Simulation summary

Q: What does r2SCAN meta-GGA give for Zn4Co (No. 87)?
A: The resistivity–mean free path product along the worst axis is 21.9 ×10⁻¹⁶ Ω m² and the spin polarization P of the electric current is 99 %.

Task: estimate the r2SCAN meta-GGA result for Pd6CaAs4 (No. 187).
Answer: resistivity–mean free path product along the worst axis 20.8 ×10⁻¹⁶ Ω m²